r2SCAN predicts that Sc$_{2}$TiVO$_{6}$ (R3) (remark: not the ground state) has a harmonic mean of the directional hole effective masses of 3.659 mₑ and a maximum site-projected spin moment of 2.098 μB. rSCAN gives Ti3VAl2N2 (P-6m2) (remark: doubtful: it includes the strain energy of another functional's geometry) a total energy with respect to the P3m1-ordered phase of 0.020 meV per atom.